First-principles data

Compound & Symmetry & System & Theory & Result \\
\hline
TaNbCo₂Si₂ & P4̄m2, no. 115 & - & r2SCAN & volume 14.6 Å³ per atom \\
TaCu₃ & P4/mmm, no. 123 & - & PET-OMAD-S (machine-learned potential) & volume 13.0 Å³ per atom \\
Ag2CdGeTe2Se2 & C2 & - & MS0 & enthalpy of mixing ΔH_mix from the I4̄2m end members Ag₂CdGeTe₄ and Ag₂CdGeSe₄ 6.552 meV atom⁻¹ \\
cesium hydrogen sulfide & P2₁/m, no. 11 & with the lattice vectors of RbHS & HSE06 & calculated smallest valence-to-conduction band gap at the same k-point 4.395 eV \\